{"formula": "F-exchanged β-Si₃N₄(101̄0) (initially 4.5 NH₂ and 4.5 NH per nm², 4.5 NH₂ per nm² replaced by F)", "case": "reaction NH2(surface) + HF(g) → F(surface) + NH3(g), 1.32 nm² surface cell", "xc": "rev-vdW-DF2//r2SCAN+rVV10", "remark": "not checked against measurements", "mean reaction energy (from zero up to this coverage) [eV]": -0.95, "mean reaction energy (from 3.0 per nm² up to this coverage) [eV]": -0.84}
{"formula": "(CH₃)₂NNH₂(ads) → CH₃N(CH₂)NH₂(ads) + H(ads) on Ru(0001) with 0.6 nm⁻² of preadsorbed para-cymene", "case": "1.59 nm² cell, cymene: p-cymene", "xc": "harmonic transition-state theory on RPBE//rev-vdW-DF2", "remark": "any barrier to entering the layer is left out; may be too fast, as any rise to the separated fragments isn't counted", "log10 of the reaction probability per collision from the gas (300 °C, if the layer doesn't block it)": -9.4}
{"formula": "fluorinated bixbyite Y₂O₃(111) with 3.1 F/nm²", "case": "ligand transfer F* + HCl → Cl* + HF, which hands Cl to a top Y atom (originally bonded to 3 O and 3 F), 1.94 nm² surface cell", "xc": "HSE06-D3(BJ)//r2SCAN+rVV10", "remark": "not checked against measurements; the ligand ends on another atom", "reaction energy (from the separated reactants to the separated products) [eV]": -0.58}
{"formula": "atomic boron adsorbed on molybdenum (321) with boron preadsorbed at 16.2 atoms/nm²", "case": "surface cell area 1.11 nm²", "xc": "rev-vdW-DF2", "remark": "the search may have missed a lower arrangement of the layer", "shortest bond from adsorbate B to surface B [Å]": 1.62, "shortest bond from adsorbate B to surface Mo [Å]": 2.33}
{"formula": "reaction Mo((CH3)3CN)2(N(CH3)2)2* → Mo((CH3)3CN)(N(CH3)2)2* + (CH3)3CN* on Si-terminated tetragonal MoSi2(112) precovered with 4.8 Cl per nm²", "case": "surface cell area 1.65 nm²", "xc": "optB88-vdW//rev-vdW-DF2", "remark": "the same calculation in rev-vdW-DF2 missed its lab check on clean surfaces' barriers; the surface itself rearranges; the layer rearranges into a higher form than its reference, and a lower one may exist; only an estimate, as no saddle converged", "activation barrier from the adsorbed reactant [eV]": 2.35, "energy of the transition state relative to the gas-phase reactant [eV]": 0.48}
{"formula": "strontium-doped Hf₀.₇₅Zr₀.₂₅O₂ in the polar Pca2_1 phase, Sr on 3.12% of cation sites with compensating V_O on 1.56% of O sites", "case": "stress-free, single Hf₂₃Zr₈SrO₆₃ special quasirandom structure, collective polarization reversal through the Pbcm intermediate with oxygen crossing the cation planes", "xc": "r2SCAN meta-GGA", "remark": "not checked against measurements", "switching barrier [meV per formula unit]": 163.7, "energy of the reversed state relative to the start, with the dopants left in place [meV per formula unit]": -1.5, "spontaneous polarization (half the charge switched along c) [μC/cm²]": 66.6}
{"formula": "antipolar orthorhombic (Pbca) Hf0.25Zr0.75O2 with Ba on 3.12% of the cation sites and compensating vacancies on 1.56% of the O sites", "case": "stress-free, one quasi-random Zr24Hf7BaO63 cell", "xc": "DFT (PBEsol)", "remark": "not checked against measurements", "shortest edge of the pseudocubic cell [Å]": 5.018, "middle edge of the pseudocubic cell [Å]": 5.097, "longest edge of the pseudocubic cell [Å]": 5.262}
{"formula": "Mo(110)/m-HfO₂(010)/Mo(110) stack with 5.6 extra O atoms per nm²", "case": "Hf atom (bonded to 6 O at 2.04 to 2.23 Å; 2.1 Å from the defect's centre; 3.2 Å into the monoclinic HfO2(010) from the electrode's outer plane) at an O vacancy (4.4 Å into the monoclinic HfO2(010) from the electrode's outer plane) in a stack", "xc": "LAK ΔSCF on r2SCAN geometries", "remark": "atoms' shifts narrowly missed their lab check; one small model of the interface; the frozen core made Hf's shifts 21% too large in test molecules", "core-level Hf 4f binding-energy shift (relative to the same atom without the defect) [eV]": -0.56}
{"formula": "monoclinic boron carbide (B₄C)", "sg": "Cm", "case": "manganese in an interstitial position", "xc": "r2SCAN meta-GGA", "Bader charge of the Mn atom (defect charge +2) [e]": 1.08, "Bader charge of the Mn atom (defect charge +1) [e]": 0.81, "Bader charge of the Mn atom (defect charge 0) [e]": 0.60, "Bader charge of the Mn atom (defect charge -1) [e]": 0.61, "Bader charge of the Mn atom (defect charge -2) [e]": 0.50}
{"formula": "bare GaAs(110) slab", "case": "etch step *GaF + HF(g) → *GaF-F + H (on 1 As) (HF splitting its H-F bond; once the site has reacted with 1 HF), 1.35 nm² surface cell", "xc": "HSE06-D3(BJ)//r2SCAN+rVV10", "remark": "not checked against measurements; a higher saddle may lie on the way; other bonds change too; the product isn't quite the equation's; the saddle covers only a later part of the step; the saddle covers only part of the step", "reverse barrier [eV]": 0.59}
{"formula": "inward diffusion of F at the Cu(111) surface", "case": "the most weakly bound atom of an adsorbed layer of 5.9 F atoms/nm² (3 per cell), with the others left on the surface, from its most stable site on the surface to that up to 2.15 Å deep", "xc": "r2SCAN+rVV10 + harmonic transition-state theory on rescaled rev-vdW-DF2 geometries and vibrations", "remark": "not checked against measurements; a lower route may have been missed; rough, as the saddle is mainly a motion of other atoms; the saddle leads to a state with another adatom moved", "log10 of the rate constant in s⁻¹ (200 °C)": -14.6, "log10 of the rate constant in s⁻¹ (300 °C)": -9.9, "log10 of the rate constant in s⁻¹ (400 °C)": -6.6}
{"formula": "(101) face of α-cristobalite (SiO₂) bearing 4.9 single silanols (≡Si–OH) per square nanometre", "case": "reaction O-Sn(tBu)(NMe2)2* + H2O → O-Sn(tBu)(NMe2)(OH)* + HNMe2 (co-reactant's ligand exchange; following O-H* + Sn(tBu)(NMe2)3 → O-Sn(tBu)(NMe2)2* + HNMe2; the grafted Sn is bonded to one O of the surface), 1.63 nm² supercell", "xc": "transition-state theory on rev-vdW-DF2//r2SCAN+rVV10", "remark": "r2SCAN+rVV10 missed its lab check on barriers; the products lie above the transition state", "log10 of the rate of crossing the barrier in s⁻¹ (from the gas at 1 Torr, per free site, 300 °C)": 4.7, "log10 of the rate of crossing the barrier in s⁻¹ (from the gas at 1 Torr, per free site, 400 °C)": 4.3, "log10 of the rate constant of crossing the barrier in s⁻¹ (from the adsorbed state, 100 °C)": 8.4, "log10 of the rate constant of crossing the barrier in s⁻¹ (from the adsorbed state, 200 °C)": 9.1, "log10 of the rate constant of crossing the barrier in s⁻¹ (from the adsorbed state, 300 °C)": 9.6, "log10 of the rate constant of crossing the barrier in s⁻¹ (from the adsorbed state, 400 °C)": 9.9}
{"formula": "a-InGaZnO₄ at a low density of 5.24 g/cm³", "case": "H atom (neighbours Ga at 1.52 Å (which has 3 O), Zn at 1.94 Å (4 O); nearest O at 2.05 and 2.73 Å) at an O vacancy with one H 3.1 Å away (charge -1; as H on metal; the missing O was bonded to 1 In, 2 Ga and 1 Zn; the metals nearest to the vacant site are Zn at 1.6 Å, In at 2.0 Å, Ga at 2.3 Å, In at 3.2 Å and Ga at 3.4 Å)", "xc": "LAK on r2SCAN geometries", "remark": "such values missed their lab check, which had only other elements; a learned potential made the glass; it may ionize in a larger cell; metals trap two of the electrons, and in HSE06 such forms are almost never as stable as charge +1", "quadrupole coupling C_Q of ²H [MHz]": 0.089, "field-gradient asymmetry η": 0.19}
{"formula": "bare (001) surface of monoclinic HfO₂", "case": "intact adsorbed hexafluoroacetylacetone (enol), surface concentration Γ = 0.95 nm⁻²", "xc": "r2SCAN on r2SCAN+rVV10 geometries", "remark": "the surface is metastable, as it has a lower form; at best metastable, as a reacted form is lower; a bond of the surface opens", "shift of the vacuum level by the adsorbate (relative to the adsorbate-free surface) [eV]": -0.21}
{"formula": "ZrSiO₄ glass", "case": "one Ar atom, lowest-energy interstitial site of one cell, centre 2.42 Å from the nearest pristine host atom, shortest contact with the host Ar···O 2.65 Å, static configuration", "xc": "r2SCAN+rVV10", "remark": "a learned potential made the glass", "Bader charge of Ar [e]": -0.02, "largest displacement of an atom of the glass [Å]": 0.23, "strain energy of the glass [eV]": 0.17}
{"formula": "reaction Ru(chd)(CO)3* → Ru(chd)(CO)2* + CO* on Al/Ru-terminated RuAl(110)", "case": "chd: 1,3-cyclohexadiene", "xc": "harmonic transition-state theory on r2SCAN+rVV10//rev-vdW-DF2", "remark": "the same calculation in rev-vdW-DF2 missed its lab check on barriers; the barrier may be too low, as DFT didn't follow the whole path; the slab's lower magnetic state isn't used", "log10 of the forward rate constant in s⁻¹ (200 °C)": 10.6, "log10 of the forward rate constant in s⁻¹ (300 °C)": 11.0, "log10 of the forward rate constant in s⁻¹ (400 °C)": 11.3, "log10 of the backward rate constant in s⁻¹ (300 °C, per site at unit coverages)": 4.3, "log10 of the reaction probability per collision from the gas (300 °C)": 0.0}
{"formula": "monoclinic ZrO2", "sg": "P21/c", "case": "Ga on Zr's site next to Si on Zr's site, charge -1", "xc": "r2SCAN meta-GGA", "remark": "such values missed their lab check", "initial-state O 1s binding-energy shift from the perfect crystal (one atom 1.0 Å from the defect's centre) [eV]": 0.23, "initial-state O 1s binding-energy shift from the perfect crystal (one atom 1.8 Å from the defect's centre) [eV]": -0.41, "initial-state O 1s binding-energy shift from the perfect crystal (one atom 2.3 Å from the defect's centre) [eV]": -0.22, "initial-state O 1s binding-energy shift from the perfect crystal (one atom 2.5 Å from the defect's centre) [eV]": 0.27, "initial-state O 1s binding-energy shift from the perfect crystal (one atom 2.6 Å from the defect's centre) [eV]": -0.34, "initial-state O 1s binding-energy shift from the perfect crystal (one atom 2.7 Å from the defect's centre) [eV]": -0.29}
{"formula": "amorphous InZnO_x (In/Zn = 2/1)", "case": "Zn atom (bonded to 5 O; 3.85 Å from the defect) at an O vacancy holding two H (charge 0; as two H on metals; the missing O was bonded to 4 In; nearest metals In at 1.9 Å, In at 2.1 Å, In at 2.4 Å, In at 2.6 Å and In at 3.4 Å)", "xc": "r2SCAN meta-GGA", "remark": "such values missed their lab check; a learned potential made the glass; the sign means little, as η is near 1", "quadrupole coupling C_Q of ⁶⁷Zn [MHz]": 18.0, "field-gradient asymmetry η": 1}
{"formula": "the gas-phase oxidative addition Pt(CH2CHCH2)2 + CH4 → PtH(CH2CHCH2)2(CH3)", "xc": "r2SCAN-D4//ωB97X-D3(BJ)", "remark": "the same calculation in ωB97M-V missed its lab check on activation energies", "activation enthalpy at 298 K (from separated reactants, singlet path) [kJ/mol]": 168.5}
{"formula": "HZO (HfZrO₄)", "sg": "Pc", "case": "complex formed by silicon incorporated on the hafnium sublattice and tungsten incorporated on the hafnium sublattice, polar orthorhombic phase, Hf and Zr in alternate (001) planes, charge +1, spin 1/2, about C1 symmetry, nucleus: W with 7 O at 1.87 to 2.36 Å, part of the defect and with the most spin", "xc": "DD-PBE0 on HSE06 geometries", "remark": "transition-metal guests' couplings missed their lab check; much of the isotropic part may be the PAW potential's error; the PAW potential made test molecules' isotropic parts too large; the orbital term is left out, and may be large; the isotropic part lacks core polarization", "isotropic ¹⁸³W hyperfine coupling a [MHz]": -198}
{"formula": "α-alumina", "case": "complex formed by carbon incorporated on the aluminum sublattice and zinc incorporated on the aluminum sublattice, energetically preferred configuration in each charge state", "xc": "DD-r2SCAN", "remark": "not checked against measurements", "transition level above valence band (0/-1) [eV]": 6.10, "pressure coefficient of the transition level's height above the valence band (0/-1) [meV/GPa]": -8, "pressure coefficient of the transition level's depth below the conduction band (0/-1) [meV/GPa]": 58}
{"formula": "the gas-phase protolysis SiBr3I + HI → SiBr2I2 + HBr", "xc": "ωB97X-D3(BJ)", "activation entropy at 298 K and 1 bar (from separated reactants, singlet path) [J/(mol K)]": -138.6, "zero-point contribution to the activation enthalpy (from separated reactants, singlet path) [kJ/mol]": -1.4}
{"formula": "monoclinic BiSbTe₃", "sg": "P2/m", "case": "tin incorporated on the tellurium sublattice, ordered alloy, 2n site, 1 Sb + 2 Bi nearest neighbours at a mean 3.04 Å", "xc": "HSE06 hybrid DFT", "distance from the Sn atom to its nearest neighbour, Te (charge +2) [Å]": 2.92, "displacement of the Sn atom from the lattice site (charge +2) [Å]": 0.99, "distance from the Sn atom to its nearest neighbour, Te (charge 0) [Å]": 2.96, "displacement of the Sn atom from the lattice site (charge 0) [Å]": 0.40, "distance from the Sn atom to its nearest neighbour, Sb (charge -2) [Å]": 3.00, "displacement of the Sn atom from the lattice site (charge -2) [Å]": 0.46}
{"formula": "CCHC* → CHC* + C* on O-precovered Rh(211) (19.7 O/nm²)", "case": "surface cell area 1.07 nm²", "xc": "optB88-vdW//rev-vdW-DF2", "remark": "the same calculation in rev-vdW-DF2 missed its lab check on clean surfaces' barriers; the surface itself rearranges; the layer rearranges into a higher form than its reference, and a lower one may exist; an adsorbed state may be short-lived; may include a further rebuilding of the surface", "reverse activation barrier from the separately adsorbed products [eV]": 1.51}